{"formula": "Cu self-diffusion along the Σ13 (510)[001] symmetric tilt grain boundary in fcc Cu", "xc": "RPBE", "remark": "the same calculation in r2SCAN missed its lab check", "Em of the Cu vacancy along [001] [eV]": 0.27, "Em of the Cu vacancy along [1-50] [eV]": 1.03, "energy barrier for migration of copper self-interstitials parallel to [001] [eV]": 0.17}
{"formula": "Cu self-diffusion along the coincidence interface of Cu(111) with W(110)", "case": "10:8 coincidence cell, rotation angle 5.3°, W strained by -0.3% and -2.3%", "xc": "PBEsol", "remark": "the same calculation in r2SCAN missed its lab check; an idealized interface", "Em of the Cu vacancy along [-101] [eV]": 0.91, "Em of the Cu vacancy along [1-21] [eV]": 0.79, "energy barrier for migration of copper self-interstitials parallel to [-101] [eV]": 0.59, "energy barrier for migration of copper self-interstitials parallel to [1-21] [eV]": 0.44}
{"formula": "Cu self-diffusion along the coincidence interface of Cu(111) with Si-terminated 3C-SiC(111)", "case": "matched at 13:9 surface cells, rotated by 13.9°, SiC strained by -1.4% and -1.4%", "xc": "RPBE", "remark": "the same calculation in r2SCAN missed its lab check; an idealized interface", "Em of the Cu vacancy along [-101] [eV]": 0.54, "Em of the Cu vacancy along [1-21] [eV]": 0.54, "energy barrier for migration of copper self-interstitials parallel to [-101] [eV]": 0.51, "energy barrier for migration of copper self-interstitials parallel to [1-21] [eV]": 0.51}